{"formula": "CuPt-ordered InP0.5As0.5 (11-20) surface", "case": "6.3-Å-thick slab", "xc": "rSCAN", "valence band maximum below the vacuum level [eV]": 5.34}
{"formula": "trigonal ordered Sn0.25Si0.75 (11-20) surface", "sg": "No. 156", "case": "8.0 Å layer with hydrogen surface passivation", "xc": "MACE-MPA-0 (machine-learned potential)", "surface energy γ relative to the bulk crystal and gas-phase H2 [J/m²]": 0.064}
{"formula": "EuGe2-type CaSi2", "sg": "P-3m1", "case": "(11-20) surface, 11.6 Å film", "xc": "DFT (LDA)", "computed energy band gap [eV]": 0.00, "expt.": "bulk CaSi2 (Cc type, tetragonal): band gap 0 eV (a metal, no gap)"}
{"formula": "monoclinic MoTe8W2Zr", "sg": "No. 6", "xc": "r²SCAN+SOC", "remark": "doubtful: it includes the strain energy of another functional's geometry", "mixing energy relative to ZrMo3Te8 and ZrW3Te8 in the Pm structure [meV atom⁻¹]": 1.551}